DFT results

crystal; symmetry; functional; bulk elastic modulus [GPa]
Ni3PdO4; Fmmm; r²SCAN; 205
Pt2Ta; I4/mmm, no. 139; PET-OMat-S (machine-learned potential); 238
PbGe2Si5; I-42m, no. 121; GFN1-xTB (tight binding); 69
La3P2S; Immm, no. 71; GGA-PBEsol; 82